Calculated properties

| Crystal | System | Theory | Remark | Result |
|---|---|---|---|---|
| gaseous EtOH | name: ethanol | G0W0@ωB97X-D3(BJ)//ωB97X-D3(BJ) | not checked against measurements | binding energy of occupied level 8 (counted from the highest, with levels of like energy grouped) 20.7 eV; binding energy of occupied level 9 (counted from the highest, with levels of like energy grouped) 24.4 eV; binding energy of occupied level 10 (counted from the highest, with levels of like energy grouped) 31.9 eV |
| gaseous ZnMe(OiPr) | name: isopropoxo(methyl)zinc | G0W0@ωB97X-D3(BJ)//ωB97X-D3(BJ) | not checked against measurements | binding energy of occupied level 8 (counted from the highest, with levels of like energy grouped) 14.6 eV; binding energy of occupied level 9 (counted from the highest, with levels of like energy grouped) 15.0 eV; binding energy of occupied level 10 (counted from the highest, with levels of like energy grouped) 15.8 eV; binding energy of occupied level 11 (counted from the highest, with levels of like energy grouped) 17.0 eV; binding energy of occupied level 12 (counted from the highest, with levels of like energy grouped) 17.1 eV; binding energy of occupied level 13 (counted from the highest, with levels of like energy grouped) 19.2 eV |
| gaseous InH2(OMe) | name: dihydrido(methoxo)indium | G0W0@ωB97X-D3(BJ)//ωB97X-D3(BJ) | not checked against measurements | binding energy of occupied level 8 (counted from the highest, with levels of like energy grouped) 21.4 eV; binding energy of occupied level 9 (counted from the highest, with levels of like energy grouped) 24.9 eV; binding energy of occupied level 10 (counted from the highest, with levels of like energy grouped) 29.7 eV |
| gaseous AlBr3(py) | name: tribromo(pyridine)aluminium | G0W0@ωB97X-D3(BJ)//ωB97X-D3(BJ) | not checked against measurements | binding energy of occupied level 8 (counted from the highest, with levels of like energy grouped) 12.7 eV; binding energy of occupied level 9 (counted from the highest, with levels of like energy grouped) 14.1 eV; binding energy of occupied level 10 (counted from the highest, with levels of like energy grouped) 14.5 eV; binding energy of occupied level 11 (counted from the highest, with levels of like energy grouped) 15.4 eV; binding energy of occupied level 12 (counted from the highest, with levels of like energy grouped) 16.4 eV; binding energy of occupied level 13 (counted from the highest, with levels of like energy grouped) 17.5 eV |
| gaseous SiH2ClI | name: chloroiodosilane | G0W0@ωB97X-D3(BJ)//ωB97X-D3(BJ) | not checked against measurements | binding energy of occupied level 8 (counted from the highest, with levels of like energy grouped) 21.7 eV; binding energy of occupied level 9 (counted from the highest, with levels of like energy grouped) 25.8 eV |
| gaseous Ga(NH2)3 | name: triamidogallium | G0W0@ωB97X-D3(BJ)//ωB97X-D3(BJ) | not checked against measurements | binding energy of occupied level 8 (counted from the highest, with levels of like energy grouped) 25.8 eV; binding energy of occupied level 9 (counted from the highest, with levels of like energy grouped) 26.6 eV; binding energy of occupied level 10 (counted from the highest, with levels of like energy grouped) 26.7 eV |
| gaseous AlMe2(SH) | name: dimethyl(sulfanyl)aluminium | G0W0@ωB97X-D3(BJ)//ωB97X-D3(BJ) | not checked against measurements | binding energy of occupied level 8 (counted from the highest, with levels of like energy grouped) 22.1 eV; binding energy of occupied level 9 (counted from the highest, with levels of like energy grouped) 22.1 eV |
| gaseous In(OiPr) | name: isopropoxoindium | G0W0@ωB97X-D3(BJ)//ωB97X-D3(BJ) | not checked against measurements | binding energy of occupied level 8 (counted from the highest, with levels of like energy grouped) 15.0 eV; binding energy of occupied level 9 (counted from the highest, with levels of like energy grouped) 15.7 eV; binding energy of occupied level 10 (counted from the highest, with levels of like energy grouped) 18.7 eV; binding energy of occupied level 11 (counted from the highest, with levels of like energy grouped) 22.3 eV; binding energy of occupied level 12 (counted from the highest, with levels of like energy grouped) 23.6 eV; binding energy of occupied level 13 (counted from the highest, with levels of like energy grouped) 24.3 eV |
| gaseous SnCl2(OH2) | name: aquadichlorotin | G0W0@ωB97X-D3(BJ)//ωB97X-D3(BJ) | not checked against measurements | binding energy of occupied level 8 (counted from the highest, with levels of like energy grouped) 15.9 eV; binding energy of occupied level 9 (counted from the highest, with levels of like energy grouped) 17.0 eV; binding energy of occupied level 10 (counted from the highest, with levels of like energy grouped) 20.4 eV; binding energy of occupied level 11 (counted from the highest, with levels of like energy grouped) 24.2 eV; binding energy of occupied level 12 (counted from the highest, with levels of like energy grouped) 34.0 eV |
| gaseous ZnMe(dmp) | name: (3-dimethylaminopropyl)(methyl)zinc | G0W0@ωB97X-D3(BJ)//ωB97X-D3(BJ) | not checked against measurements | binding energy of occupied level 8 (counted from the highest, with levels of like energy grouped) 13.7 eV; binding energy of occupied level 9 (counted from the highest, with levels of like energy grouped) 14.4 eV; binding energy of occupied level 10 (counted from the highest, with levels of like energy grouped) 14.4 eV; binding energy of occupied level 11 (counted from the highest, with levels of like energy grouped) 14.7 eV; binding energy of occupied level 12 (counted from the highest, with levels of like energy grouped) 15.4 eV; binding energy of occupied level 13 (counted from the highest, with levels of like energy grouped) 15.4 eV |
| gaseous CF3NF2 | name: pentafluoromethylamine | G0W0@ωB97X-D3(BJ)//ωB97X-D3(BJ) | not checked against measurements | binding energy of occupied level 8 (counted from the highest, with levels of like energy grouped) 20.4 eV; binding energy of occupied level 9 (counted from the highest, with levels of like energy grouped) 21.9 eV; binding energy of occupied level 10 (counted from the highest, with levels of like energy grouped) 22.1 eV; binding energy of occupied level 11 (counted from the highest, with levels of like energy grouped) 24.4 eV; binding energy of occupied level 12 (counted from the highest, with levels of like energy grouped) 28.8 eV; binding energy of occupied level 13 (counted from the highest, with levels of like energy grouped) 39.3 eV |
| gaseous InH2Ph | name: dihydrido(phenyl)indium | G0W0@ωB97X-D3(BJ)//ωB97X-D3(BJ) | not checked against measurements | binding energy of occupied level 8 (counted from the highest, with levels of like energy grouped) 14.4 eV; binding energy of occupied level 9 (counted from the highest, with levels of like energy grouped) 14.9 eV; binding energy of occupied level 10 (counted from the highest, with levels of like energy grouped) 15.4 eV; binding energy of occupied level 11 (counted from the highest, with levels of like energy grouped) 17.1 eV; binding energy of occupied level 12 (counted from the highest, with levels of like energy grouped) 19.3 eV; binding energy of occupied level 13 (counted from the highest, with levels of like energy grouped) 23.2 eV |
| gaseous Mg(CF3)Cl | name: chloro(trifluoromethyl)magnesium | G0W0@ωB97X-D3(BJ)//ωB97X-D3(BJ) | not checked against measurements | binding energy of occupied level 8 (counted from the highest, with levels of like energy grouped) 19.4 eV; binding energy of occupied level 9 (counted from the highest, with levels of like energy grouped) 22.8 eV; binding energy of occupied level 10 (counted from the highest, with levels of like energy grouped) 24.5 eV; binding energy of occupied level 11 (counted from the highest, with levels of like energy grouped) 37.4 eV; binding energy of occupied level 12 (counted from the highest, with levels of like energy grouped) 39.7 eV |
| gaseous SnH3(NiPr2) | name: (diisopropylamido)trihydridotin | G0W0@ωB97X-D3(BJ)//ωB97X-D3(BJ) | not checked against measurements | binding energy of occupied level 8 (counted from the highest, with levels of like energy grouped) 13.1 eV; binding energy of occupied level 9 (counted from the highest, with levels of like energy grouped) 13.7 eV; binding energy of occupied level 10 (counted from the highest, with levels of like energy grouped) 14.0 eV; binding energy of occupied level 11 (counted from the highest, with levels of like energy grouped) 14.3 eV; binding energy of occupied level 12 (counted from the highest, with levels of like energy grouped) 14.9 eV; binding energy of occupied level 13 (counted from the highest, with levels of like energy grouped) 15.7 eV |
| gaseous SbFBr2 | name: dibromofluoroantimony | G0W0@ωB97X-D3(BJ)//ωB97X-D3(BJ) | not checked against measurements | binding energy of occupied level 8 (counted from the highest, with levels of like energy grouped) 15.2 eV; binding energy of occupied level 9 (counted from the highest, with levels of like energy grouped) 18.8 eV; binding energy of occupied level 10 (counted from the highest, with levels of like energy grouped) 24.3 eV; binding energy of occupied level 11 (counted from the highest, with levels of like energy grouped) 24.9 eV; binding energy of occupied level 12 (counted from the highest, with levels of like energy grouped) 36.0 eV |
| gaseous ZnH(OSiMe3) | name: hydrido(trimethylsiloxo)zinc | G0W0@ωB97X-D3(BJ)//ωB97X-D3(BJ) | not checked against measurements | binding energy of occupied level 8 (counted from the highest, with levels of like energy grouped) 14.3 eV; binding energy of occupied level 9 (counted from the highest, with levels of like energy grouped) 14.4 eV; binding energy of occupied level 10 (counted from the highest, with levels of like energy grouped) 15.5 eV; binding energy of occupied level 11 (counted from the highest, with levels of like energy grouped) 17.7 eV; binding energy of occupied level 12 (counted from the highest, with levels of like energy grouped) 18.1 eV; binding energy of occupied level 13 (counted from the highest, with levels of like energy grouped) 21.9 eV |